Relaxed structures from a DFT study of these cases:
- an N vacancy with added 2 H near the interface of SiO2 on the polar faces of GaN
- an N vacancy near the interface of SiO2 on the polar faces of GaN

They can include metastable forms and reference structures, such as a clean host or a free molecule. Learned potentials proposed many of the starting structures, and made any amorphous part.

A periodic cell (Ga79H8N74O73Si33, charge +1), relaxed in r2SCAN:
267
Lattice="11.4786 0 0 -0.4415 11.4701 0 0.483 -0.349 25.1699" pbc="T T T"
N 2.261 8.88 0.447
N 8.423 7.234 0.508
N 4.555 11.139 0.607
N 9.338 4.214 0.71
N 3.18 5.764 0.726
N 0.077 6.512 0.723
N 5.373 8.036 0.697
N 6.207 4.911 0.756
N 10.67 9.594 0.834
N 7.683 10.374 0.834
N 1.844 0.489 0.856
N 10.271 1.219 0.915
N 7.154 1.955 0.903
N 0.967 3.501 0.858
N 4.064 2.757 0.975
Ga 4.032 9.375 1.221
Ga 3.678 0.914 1.345
Ga 7.972 5.466 1.27
Ga 1.838 7.093 1.271
Ga 10.212 7.766 1.256
Ga 7.16 8.573 1.326
Ga 0.987 10.12 1.329
Ga 6.721 0.139 1.378
Ga 8.933 2.463 1.44
Ga 2.717 4.03 1.448
Ga 11.078 4.772 1.367
Ga 4.953 6.23 1.382
Ga 0.522 1.736 1.504
Ga 5.835 3.216 1.532
Ga 9.411 10.918 1.493
N 4.04 9.349 3.228
N 6.703 0.153 3.344
N 3.631 0.926 3.334
N 11.097 4.759 3.329
N 8.009 5.531 3.269
N 4.932 6.287 3.329
N 1.847 7.078 3.258
N 10.202 7.808 3.252
N 7.141 8.567 3.285
N 0.974 10.103 3.294
N 0.536 1.716 3.427
N 8.902 2.474 3.397
N 5.818 3.225 3.449
N 2.715 4.015 3.384
N 9.369 10.879 3.422
Ga 0.07 6.556 3.91
Ga 8.459 7.295 3.941
Ga 5.362 8.082 3.921
Ga 2.298 8.842 3.938
Ga 10.692 9.573 3.948
Ga 1.865 0.415 3.962
Ga 10.241 1.207 4.02
Ga 7.141 1.932 4.008
Ga 4.031 2.714 4.005
Ga 0.947 3.513 4.007
Ga 9.328 4.276 3.968
Ga 6.265 5.031 3.985
Ga 3.159 5.807 3.964
Ga 7.585 10.349 3.963
Ga 4.494 11.113 3.955
N 1.843 0.423 5.92
N 0.938 3.506 5.945
N 9.323 4.283 5.929
N 6.248 5.038 5.944
N 3.16 5.803 5.921
N 0.07 6.556 5.889
N 8.454 7.312 5.92
N 5.367 8.082 5.904
N 2.293 8.847 5.909
N 10.694 9.59 5.909
N 7.578 10.358 5.925
N 4.489 11.121 5.929
N 10.235 1.204 5.971
N 7.12 1.949 5.95
N 4.02 2.732 5.963
Ga 8.886 2.489 6.534
Ga 1.829 7.066 6.549
Ga 10.229 7.822 6.542
Ga 9.358 10.861 6.526
Ga 6.698 0.163 6.562
Ga 3.599 0.929 6.553
Ga 0.543 1.713 6.566
Ga 5.801 3.246 6.553
Ga 2.691 4.03 6.571
Ga 11.097 4.778 6.558
Ga 8.001 5.537 6.586
Ga 4.918 6.306 6.572
Ga 7.127 8.586 6.551
Ga 4.051 9.343 6.571
Ga 0.971 10.12 6.559
N 6.706 0.171 8.529
N 3.595 0.939 8.512
N 0.554 1.715 8.531
N 8.864 2.497 8.468
N 5.789 3.256 8.511
N 2.655 4.046 8.52
N 11.086 4.77 8.513
N 1.818 7.066 8.5
N 10.212 7.837 8.517
N 7.128 8.595 8.538
N 0.98 10.136 8.529
N 9.369 10.861 8.475
N 7.98 5.54 8.582
N 4.912 6.304 8.551
N 4.059 9.343 8.557
Ga 10.215 1.218 8.999
Ga 7.115 1.979 9.129
Ga 3.989 2.764 9.067
Ga 9.339 4.245 9.146
Ga 0.056 6.549 9.149
Ga 8.455 7.331 9.095
Ga 7.62 10.383 9.146
Ga 4.488 11.16 9.123
Ga 1.857 0.437 9.212
Ga 0.908 3.508 9.221
Ga 6.193 5.013 9.207
Ga 3.133 5.805 9.202
Ga 5.386 8.06 9.194
Ga 2.262 8.825 9.152
Ga 10.705 9.615 9.156
N 10.179 1.251 10.88
N 3.936 2.805 10.958
N 7.082 1.981 11.09
N 9.302 4.242 11.089
N 3.129 5.808 11.139
N 0.017 6.573 11.057
O 8.386 7.312 11.107
N 2.292 8.814 11.109
N 10.765 9.63 11.12
N 7.695 10.387 11.104
N 4.482 11.172 11.115
N 0.825 3.489 11.235
N 5.412 8.075 11.227
N 1.892 0.459 11.277
N 6.161 4.997 11.25
Ga 4.043 9.369 11.489
Ga 7.96 5.45 11.634
Ga 9.497 10.972 11.626
Ga 6.741 0.188 11.707
Ga 3.701 1.081 11.73
Ga 0.394 1.625 11.684
Ga 8.874 2.433 11.685
Ga 5.669 3.137 11.715
Ga 2.643 4.022 11.813
Ga 1.784 7.034 11.846
Ga 10.334 7.885 11.834
Ga 11.026 4.865 11.894
Ga 4.835 6.291 11.945
Ga 7.137 8.703 11.88
Ga 1.048 10.108 11.912
O 10.96 0.306 13.136
O 4.891 2.034 13.19
H 2.687 3.931 13.336
H 9.999 7.909 13.32
O 8.947 1.959 13.448
H 1.561 6.913 13.36
O 6.192 11.272 13.44
O 8.405 5.461 13.465
O 1.491 9.779 13.645
O 7.329 8.876 13.673
O 4.909 6.262 13.777
Si 10.03 5.338 14.108
Si 9.844 0.869 14.236
H 7.755 5.703 14.174
Si 7.063 10.319 14.397
O 3.302 8.071 14.738
O 8.513 11.049 14.694
Si 5.013 2.4 14.791
O 6.193 3.558 14.822
Si 2.446 9.451 14.89
O 3.567 10.635 14.948
O 10.057 4.023 15.023
Si 4.01 6.649 15.074
O 9.96 6.571 15.196
O 3.59 2.955 15.311
O 2.848 5.51 15.301
O 10.662 1.538 15.466
O 1.014 3.485 15.644
O 5.453 1.176 15.737
O 6.12 10.212 15.722
O 7.579 5.708 15.831
Si 2.531 4.032 15.897
Si 10.959 3.056 15.961
Si 4.749 11.055 15.983
Si 6.899 4.203 16.137
Si 8.803 6.76 16.327
O 1.643 9.368 16.276
O 4.891 6.769 16.471
O 8.451 8.338 16.506
O 7.976 3.173 16.724
O 10.634 9.817 16.845
O 5.726 4.427 17.218
Si 9.148 9.513 17.421
O 10.439 3.2 17.501
O 2.664 4.113 17.478
Si 0.622 9.509 17.497
O 4.223 10.767 17.481
O 8.186 10.807 17.608
Si 5.376 5.915 17.788
O 9.271 6.255 17.78
Si 8.901 3.069 18.066
O 0.598 8.118 18.347
O 1.087 10.738 18.461
O 6.752 6.373 18.564
O 8.651 1.665 18.793
Si 8.08 0.16 18.922
Si 2.848 4.843 18.89
O 4.176 5.789 18.851
O 9.434 9.031 18.945
Si 4.928 -0.244 19.018
Si 8.258 5.864 19.002
O 6.492 0.145 19.063
O 8.428 4.246 19.087
O 1.57 5.77 19.215
O 4.099 1.119 19.308
Si 1.074 7.248 19.637
O 3.025 3.62 19.901
Si 1.273 -0.179 19.976
O 4.082 9.994 20.015
O 1.693 1.374 20.181
Si 3.179 2.062 20.264
O 2.332 8.009 20.297
Si 9.514 9.983 20.273
O 8.206 10.922 20.267
O 10.757 11.013 20.307
O 8.708 6.546 20.381
O 11.316 7.028 20.682
Si 2.915 9.364 20.968
O 1.726 10.46 21.028
Si 9.838 7.285 21.286
O 9.59 8.879 21.431
O 3.917 2.174 21.69
O 5.329 0.04 22.332
O 3.249 8.964 22.512
Si 4.807 1.472 22.82
O 9.638 6.718 22.813
O 5.736 8.968 23.413
O 4.887 4.477 23.517
O 1.1 7.662 23.506
O 6.017 2.242 23.586
O 9.741 2.244 23.626
O 8.328 4.424 23.639
O 11.039 4.595 23.555
O 2.298 5.058 23.564
O 1.093 1.218 23.736
O 6.955 6.581 23.658
O 7.763 -0.231 23.8
O 4.255 6.922 23.805
Si 2.256 8.725 23.794
O 8.341 8.653 23.789
Ga 5.577 10.706 23.782
O 9.892 10.677 23.82
Ga 0.734 5.913 23.931
Si 8.512 7.066 23.927
O 1.59 10.217 23.874
O 3.678 1.024 23.967
Ga 6.571 4.012 23.974
Ga 10.827 0.917 24.109
Si 9.758 3.783 24.054
Si 3.746 5.397 24.097
Si 5.712 7.569 24.094
Si 8.425 10.184 24.229
Si 2.275 0.294 24.263
H 7.607 1.578 25.046
H 1.461 3.101 25.003
H 11.102 9.367 24.986
H 4.624 2.44 25.129

A periodic cell (Ga79H8N74O73Si33, charge +1), relaxed in r2SCAN:
267
Lattice="11.4786 0 0 -0.4415 11.4701 0 0.483 -0.349 25.1699" pbc="T T T"
N 8.422 7.235 0.517
N 2.26 8.88 0.452
N 4.555 11.14 0.61
N 9.338 4.214 0.714
N 3.181 5.765 0.729
N 0.077 6.511 0.727
N 5.373 8.039 0.7
N 6.208 4.912 0.761
N 10.669 9.593 0.838
N 7.683 10.376 0.839
N 1.843 0.488 0.863
N 10.273 1.219 0.919
N 7.154 1.955 0.908
N 0.967 3.501 0.862
N 4.064 2.757 0.981
Ga 4.032 9.376 1.227
Ga 7.973 5.465 1.278
Ga 1.838 7.092 1.277
Ga 10.213 7.766 1.264
Ga 7.159 8.575 1.334
Ga 0.985 10.12 1.338
Ga 6.72 0.14 1.385
Ga 3.677 0.914 1.351
Ga 8.933 2.463 1.446
Ga 11.079 4.771 1.374
Ga 4.953 6.232 1.386
Ga 0.522 1.737 1.512
Ga 5.836 3.216 1.537
Ga 2.717 4.031 1.454
Ga 9.412 10.918 1.5
N 4.041 9.348 3.231
N 6.705 0.153 3.35
N 3.632 0.925 3.339
N 11.099 4.759 3.333
N 8.011 5.529 3.274
N 4.933 6.287 3.331
N 1.848 7.077 3.261
N 10.203 7.807 3.256
N 7.143 8.567 3.291
N 0.975 10.102 3.3
N 0.537 1.716 3.434
N 8.904 2.472 3.401
N 2.716 4.015 3.389
N 9.371 10.879 3.426
N 5.819 3.224 3.453
Ga 0.071 6.556 3.917
Ga 8.462 7.294 3.948
Ga 5.363 8.082 3.926
Ga 2.299 8.841 3.944
Ga 1.865 0.413 3.97
Ga 10.242 1.205 4.028
Ga 7.143 1.932 4.014
Ga 4.032 2.714 4.01
Ga 0.948 3.513 4.016
Ga 9.331 4.274 3.974
Ga 6.265 5.03 3.989
Ga 3.16 5.807 3.97
Ga 10.693 9.571 3.956
Ga 7.588 10.349 3.97
Ga 4.495 11.112 3.961
N 1.844 0.421 5.925
N 9.328 4.279 5.932
N 6.246 5.035 5.946
N 3.162 5.803 5.926
N 0.072 6.556 5.892
N 8.456 7.309 5.924
N 5.369 8.08 5.906
N 2.295 8.845 5.912
N 10.696 9.586 5.913
N 7.583 10.358 5.93
N 4.492 11.12 5.933
N 10.238 1.201 5.978
N 7.124 1.948 5.956
N 4.022 2.73 5.966
N 0.94 3.506 5.953
Ga 8.891 2.487 6.541
Ga 9.367 10.857 6.537
Ga 6.702 0.161 6.565
Ga 3.599 0.928 6.556
Ga 0.545 1.713 6.574
Ga 5.803 3.244 6.557
Ga 2.694 4.03 6.576
Ga 11.1 4.782 6.569
Ga 8.002 5.531 6.585
Ga 4.92 6.304 6.577
Ga 1.829 7.065 6.558
Ga 10.232 7.819 6.556
Ga 7.129 8.584 6.553
Ga 4.052 9.341 6.573
Ga 0.971 10.116 6.566
N 6.712 0.169 8.534
N 3.596 0.937 8.514
N 0.558 1.716 8.538
N 8.871 2.491 8.476
N 5.79 3.25 8.516
N 2.662 4.046 8.524
N 11.088 4.777 8.52
N 1.82 7.065 8.505
N 10.209 7.831 8.523
N 7.129 8.596 8.538
N 0.982 10.129 8.53
N 9.383 10.855 8.487
N 7.978 5.524 8.568
N 4.916 6.304 8.558
N 4.063 9.341 8.559
Ga 10.222 1.213 9.01
Ga 7.121 1.977 9.129
Ga 3.989 2.761 9.072
Ga 9.343 4.246 9.146
Ga 8.453 7.314 9.092
Ga 7.633 10.381 9.134
Ga 4.489 11.159 9.116
Ga 1.855 0.428 9.21
Ga 0.911 3.517 9.222
Ga 6.196 5.009 9.212
Ga 3.133 5.808 9.209
Ga 0.056 6.56 9.191
Ga 5.388 8.06 9.192
Ga 2.264 8.822 9.154
Ga 10.714 9.593 9.197
N 10.187 1.254 10.897
N 3.939 2.798 10.965
O 8.216 7.243 11.037
N 7.09 1.97 11.096
N 9.303 4.244 11.09
N 3.146 5.807 11.146
N 0.046 6.588 11.081
N 2.305 8.815 11.107
N 10.8 9.637 11.139
N 7.714 10.386 11.112
N 4.487 11.177 11.107
N 0.835 3.497 11.233
N 1.9 0.462 11.282
N 6.147 4.973 11.26
N 5.406 8.089 11.258
Ga 4.038 9.38 11.495
Ga 7.945 5.435 11.631
Ga 9.539 10.961 11.627
Ga 6.743 0.178 11.679
Ga 3.698 1.077 11.718
Ga 0.414 1.642 11.661
Ga 8.883 2.442 11.683
Ga 5.67 3.127 11.714
Ga 2.648 4.026 11.814
Ga 1.787 7.032 11.845
Ga 7.17 8.673 11.757
Ga 11.033 4.895 11.883
Ga 1.055 10.102 11.901
Ga 4.84 6.284 11.955
Ga 10.37 7.897 12.18
O 10.929 0.301 13.171
O 4.924 2.022 13.202
H 2.705 3.929 13.338
H 1.637 6.925 13.373
O 6.148 11.107 13.389
O 8.905 1.972 13.456
O 8.368 5.431 13.474
O 1.522 9.782 13.638
O 7.471 8.895 13.727
O 4.943 6.313 13.795
H 8.376 8.564 13.923
Si 10.018 5.416 14.08
Si 9.841 0.922 14.242
H 7.712 5.626 14.183
Si 7.055 10.412 14.48
Si 5.017 2.402 14.797
O 3.316 8.085 14.8
O 8.482 11.118 14.758
O 6.184 3.568 14.854
Si 2.437 9.454 14.906
O 10.072 4.114 15.041
O 3.548 10.649 14.991
Si 4.03 6.658 15.095
O 9.9 6.641 15.187
O 3.589 2.935 15.324
O 2.884 5.505 15.305
O 10.651 1.604 15.462
O 5.48 1.17 15.735
O 1.022 3.514 15.658
O 6.096 10.208 15.755
Si 2.546 4.034 15.906
O 7.57 5.699 15.874
Si 10.957 3.121 15.961
Si 4.719 11.07 16.022
Si 6.895 4.193 16.175
O 1.603 9.379 16.276
Si 8.784 6.757 16.358
O 4.91 6.762 16.497
O 8.412 8.345 16.52
O 7.977 3.157 16.741
O 10.598 9.82 16.868
O 5.731 4.415 17.266
O 10.442 3.234 17.508
O 2.691 4.116 17.486
Si 0.597 9.521 17.507
Si 9.118 9.511 17.454
O 4.219 10.788 17.521
O 8.152 10.803 17.636
Si 5.379 5.909 17.821
O 9.273 6.276 17.809
Si 8.912 3.073 18.079
O 0.579 8.136 18.364
O 1.067 10.757 18.461
O 6.754 6.375 18.594
O 8.676 1.667 18.81
Si 2.843 4.848 18.901
O 4.176 5.791 18.88
Si 8.075 0.173 18.954
Si 8.26 5.867 19.03
O 9.402 9.024 18.972
Si 4.925 -0.221 19.061
O 6.486 0.182 19.097
O 8.43 4.25 19.097
O 1.563 5.782 19.198
O 4.085 1.135 19.335
Si 1.07 7.255 19.642
O 2.992 3.63 19.921
Si 1.26 -0.175 19.984
O 4.082 10.005 20.039
O 1.678 1.376 20.203
Si 3.159 2.075 20.291
O 2.337 8.01 20.294
Si 9.502 9.983 20.297
O 8.196 10.924 20.294
O 10.744 11.014 20.311
O 8.713 6.542 20.409
O 11.32 7.028 20.695
Si 2.909 9.364 20.978
O 1.713 10.453 21.026
Si 9.846 7.284 21.309
O 9.596 8.879 21.451
O 3.905 2.188 21.711
O 5.327 0.05 22.336
O 3.242 8.964 22.52
Si 4.803 1.479 22.833
O 9.648 6.72 22.835
O 5.734 8.971 23.413
O 4.89 4.483 23.518
O 1.097 7.661 23.511
O 6.015 2.247 23.595
O 9.741 2.244 23.629
O 8.33 4.425 23.641
O 11.042 4.591 23.558
O 2.3 5.061 23.565
O 1.094 1.217 23.739
O 6.956 6.584 23.663
O 7.762 -0.231 23.802
O 4.255 6.925 23.809
Si 2.251 8.724 23.805
O 8.339 8.655 23.796
Ga 5.576 10.709 23.786
O 9.89 10.68 23.822
Ga 0.734 5.911 23.938
Si 8.512 7.069 23.941
O 1.587 10.217 23.878
O 3.678 1.021 23.977
Ga 6.572 4.018 23.982
Ga 10.828 0.918 24.116
Si 9.759 3.783 24.058
Si 3.748 5.4 24.1
Si 5.713 7.573 24.097
Si 8.424 10.187 24.235
Si 2.272 0.293 24.272
H 1.462 3.1 25.008
H 11.101 9.367 24.991
H 7.608 1.578 25.051
H 4.626 2.441 25.136

A periodic cell (Ga79H8N74O73Si33, charge +1), relaxed in r2SCAN:
267
Lattice="11.4786 0 0 -0.4415 11.4701 0 0.483 -0.349 25.1699" pbc="T T T"
N 2.289 8.892 0.442
N 8.451 7.248 0.516
N 4.588 11.158 0.599
N 9.372 4.226 0.707
N 6.24 4.927 0.749
N 3.214 5.778 0.722
N 0.107 6.522 0.725
N 5.404 8.058 0.691
N 10.702 9.608 0.831
N 7.716 10.395 0.833
N 1.877 0.502 0.857
N 10.308 1.231 0.91
N 7.191 1.97 0.896
N 1.002 3.514 0.857
N 4.102 2.771 0.972
Ga 4.064 9.395 1.216
Ga 3.713 0.929 1.345
Ga 8.006 5.476 1.272
Ga 1.87 7.105 1.269
Ga 10.245 7.781 1.258
Ga 7.191 8.593 1.329
Ga 1.018 10.133 1.332
Ga 6.753 0.157 1.378
Ga 8.97 2.475 1.44
Ga 2.754 4.044 1.446
Ga 11.112 4.782 1.371
Ga 4.989 6.248 1.375
Ga 0.556 1.751 1.506
Ga 5.875 3.231 1.528
Ga 9.446 10.933 1.496
N 10.245 7.827 3.25
N 4.084 9.367 3.22
N 6.749 0.172 3.343
N 3.674 0.942 3.332
N 11.14 4.774 3.33
N 8.056 5.545 3.265
N 4.979 6.305 3.319
N 1.89 7.096 3.25
N 7.186 8.586 3.284
N 1.016 10.12 3.293
N 0.578 1.733 3.427
N 8.949 2.487 3.393
N 5.868 3.241 3.443
N 2.759 4.032 3.381
N 9.414 10.897 3.421
Ga 0.114 6.575 3.906
Ga 8.505 7.31 3.941
Ga 5.408 8.1 3.917
Ga 2.343 8.86 3.931
Ga 1.907 0.433 3.964
Ga 10.285 1.222 4.028
Ga 7.191 1.951 4.011
Ga 4.081 2.733 3.997
Ga 0.992 3.528 4.008
Ga 9.371 4.288 3.97
Ga 6.312 5.049 3.981
Ga 3.207 5.828 3.954
Ga 10.734 9.59 3.953
Ga 7.633 10.367 3.967
Ga 4.54 11.13 3.951
N 1.893 0.445 5.922
N 0.993 3.523 5.948
N 9.373 4.292 5.927
N 6.305 5.057 5.934
N 3.22 5.83 5.907
N 0.123 6.58 5.88
N 8.508 7.326 5.913
N 5.424 8.102 5.896
N 2.348 8.868 5.897
N 10.744 9.61 5.91
N 7.638 10.377 5.926
N 4.547 11.141 5.922
N 10.291 1.22 5.979
N 7.184 1.97 5.955
N 4.084 2.754 5.95
Ga 3.657 0.953 6.534
Ga 2.756 4.055 6.545
Ga 11.143 4.803 6.542
Ga 1.885 7.089 6.536
Ga 9.417 10.88 6.548
Ga 6.759 0.182 6.556
Ga 0.593 1.732 6.576
Ga 8.95 2.502 6.558
Ga 5.865 3.269 6.552
Ga 8.058 5.553 6.592
Ga 4.981 6.324 6.565
Ga 10.278 7.842 6.551
Ga 7.186 8.601 6.551
Ga 4.106 9.361 6.559
Ga 1.022 10.134 6.556
N 6.774 0.193 8.521
N 3.662 0.971 8.489
N 8.944 2.5 8.502
N 5.864 3.282 8.508
N 2.738 4.082 8.486
N 11.132 4.803 8.488
N 4.989 6.322 8.541
N 1.885 7.091 8.486
N 10.267 7.854 8.513
N 7.194 8.612 8.529
N 4.123 9.364 8.544
N 1.044 10.149 8.516
N 9.435 10.882 8.499
N 0.614 1.744 8.562
N 8.048 5.548 8.57
Ga 4.061 2.796 9.046
Ga 10.28 1.22 9.062
Ga 7.179 1.998 9.131
Ga 0.113 6.578 9.12
Ga 8.52 7.336 9.131
Ga 2.329 8.848 9.14
Ga 7.681 10.395 9.135
Ga 4.552 11.188 9.092
Ga 1.936 0.441 9.17
Ga 0.987 3.586 9.155
Ga 9.398 4.267 9.173
Ga 6.276 5.04 9.231
Ga 3.21 5.84 9.18
Ga 5.452 8.079 9.176
Ga 10.769 9.611 9.22
N 4.01 2.846 10.933
N 10.299 1.263 10.998
N 0.144 6.563 11.027
O 8.273 7.272 11.039
N 7.148 1.989 11.097
N 9.359 4.246 11.11
N 3.209 5.862 11.111
N 2.379 8.86 11.116
N 10.867 9.688 11.109
N 7.744 10.4 11.113
N 4.545 11.217 11.064
N 0.925 3.616 11.153
N 5.458 8.107 11.225
N 1.99 0.508 11.282
N 6.224 5.01 11.273
H 10.994 7.314 11.331
Ga 0.578 1.783 11.421
Ga 4.128 9.423 11.457
Ga 9.576 10.918 11.627
Ga 6.797 0.199 11.683
Ga 3.785 1.126 11.712
Ga 8.942 2.451 11.714
Ga 5.739 3.17 11.696
Ga 8.033 5.486 11.735
Ga 7.231 8.667 11.728
Ga 2.733 4.087 11.773
Ga 1.864 7.074 11.829
Ga 1.078 10.122 11.801
Ga 11.069 4.919 11.948
Ga 4.902 6.315 11.944
O 4.897 2 13.166
H 2.758 3.987 13.295
H 1.656 6.949 13.342
O 8.837 1.765 13.415
O 6.056 11.079 13.362
O 10.18 11.239 13.405
O 8.476 5.729 13.463
O 7.293 8.878 13.728
O 1.284 9.718 13.671
O 4.834 6.372 13.782
Si 9.934 5.353 14.088
Ga 10.671 9.167 14.056
Si 9.664 0.738 14.323
H 7.601 8.13 14.261
Si 6.857 10.36 14.515
Si 4.95 2.393 14.76
O 6.128 3.539 14.793
O 9.946 3.938 14.896
O 3.198 8.087 14.864
Si 2.314 9.437 14.916
O 3.356 10.684 14.935
O 8.193 11.116 14.997
Si 3.945 6.65 15.103
O 3.509 2.92 15.261
O 2.803 5.486 15.313
O 10.045 6.462 15.328
O 10.602 1.481 15.416
O 0.928 3.47 15.59
O 5.372 1.14 15.697
O 5.836 10.101 15.728
Si 10.862 3.029 15.871
Si 2.451 3.996 15.868
O 7.6 5.621 15.956
Si 4.535 11.064 15.994
Si 6.864 4.161 16.11
O 1.448 9.409 16.262
Si 8.823 6.632 16.387
O 4.847 6.74 16.49
O 8.396 8.231 16.474
O 7.87 3.044 16.687
O 10.486 9.807 16.843
O 5.666 4.37 17.182
O 10.344 3.164 17.418
Si 9.008 9.428 17.434
O 2.585 4.027 17.455
Si 0.482 9.528 17.532
O 4.022 10.803 17.489
O 7.983 10.663 17.627
Si 5.326 5.841 17.788
O 9.259 6.258 17.888
Si 8.82 2.984 18.009
O 0.509 8.138 18.361
O 0.929 10.773 18.473
O 6.686 6.29 18.605
O 8.605 1.566 18.738
O 4.105 5.698 18.83
Si 7.953 0.096 18.917
Si 2.752 4.79 18.855
Si 4.795 -0.23 19.027
O 6.363 0.145 19.038
O 8.356 4.161 19.038
Si 8.196 5.784 19.035
O 9.353 8.982 18.95
O 1.485 5.757 19.121
O 3.975 1.129 19.323
Si 1.004 7.216 19.613
O 2.851 3.596 19.914
Si 1.149 -0.21 20.024
O 3.967 9.996 20.004
O 1.605 1.32 20.292
Si 3.073 2.055 20.312
O 2.288 7.94 20.272
Si 9.4 9.938 20.284
O 8.073 10.853 20.262
O 10.626 10.99 20.337
O 8.645 6.43 20.439
O 11.256 6.993 20.665
Si 2.828 9.309 20.952
O 1.586 10.345 21.014
Si 9.781 7.226 21.29
O 9.492 8.818 21.418
O 3.891 2.195 21.692
O 5.334 0.063 22.317
O 3.226 8.935 22.48
Si 4.813 1.495 22.809
O 9.647 6.708 22.836
O 5.736 8.988 23.4
O 4.912 4.497 23.509
O 11.068 4.598 23.547
O 1.097 7.678 23.52
O 6.033 2.263 23.558
O 9.771 2.25 23.623
O 8.354 4.425 23.635
O 2.323 5.08 23.56
O 1.122 1.224 23.73
O 6.972 6.595 23.66
O 7.788 -0.222 23.786
O 4.276 6.94 23.805
Si 2.268 8.728 23.797
O 8.352 8.664 23.803
Ga 5.599 10.73 23.767
O 9.915 10.685 23.806
Ga 0.753 5.922 23.936
Si 8.527 7.078 23.946
O 1.633 10.233 23.869
O 3.704 1.045 23.971
Ga 6.595 4.028 23.968
Ga 10.857 0.924 24.107
Si 9.786 3.79 24.051
Si 3.772 5.415 24.094
Si 5.733 7.591 24.089
Si 8.45 10.198 24.229
Si 2.304 0.307 24.269
H 7.65 1.592 25.039
H 1.495 3.115 25.002
H 11.133 9.379 24.984
H 4.661 2.452 25.126
